Within r²SCAN, an O atom (bonded to 2 In and 1 Ga; 3.30 Å from the defect) at an O vacancy (charge 0; the missing O was bonded to 1 In, 1 Ga and 2 Zn; nearest metals In at 1.5 Å, Ga at 1.8 Å, Zn at 2.2 Å, Zn at 2.7 Å and Ga at 3.5 Å) in amorphous phase of InGaZnO4 (3 K/ps quench) (remark: not checked against measurements; a learned potential made the glass; includes a lasting rearrangement of the glass; with the core hole its sign may differ) is found to have an initial-state O 1s binding-energy shift (relative to its element's mean in the defect-free film) of -0.54 eV and an initial-state O 1s binding-energy shift (relative to the same atom without the defect) of 0.10 eV.
An O atom (of a hydroxyl; neighbours Ga at 1.95 Å (which has 5 O), Ga at 1.99 Å (6 O), Zn at 2.38 Å (5 O); H at 0.973 Å; 0.97 Å from the defect) at an O vacancy holding two H (charge +2; as one H on metal and a hydroxyl; the missing O was bonded to 4 In; nearest metals In at 2.0 Å, In at 2.3 Å, In at 2.4 Å, In at 2.7 Å and In at 3.6 Å) in amorphous In-Ga-Zn oxide (In:Ga:Zn = 2:1:1) was studied in r²SCAN (remark: not checked against measurements; a learned potential made the glass; without the cell's charged background, about 0.2 eV higher per unit of positive charge; with the core hole its sign may differ), where its initial-state O 1s binding-energy shift (relative to its element's mean in the defect-free film) equals 1.23 eV and its initial-state O 1s binding-energy shift (relative to the same atom without the defect) equals 1.85 eV.